Calculated properties

r2SCAN+rVV10 run on bare AlN (101̄0) substrate, F atom (in BF2; bonded to B) of reacted BF3 (split into BF2 (on Al and N) and F (on Al)), surface coverage 1.08 nm⁻² (remark: other products may be lower) finished: d_F-B = 1.30 Å, height z (z = 0 at the top heavy atom of the adsorbate-free surface) = 2.6 Å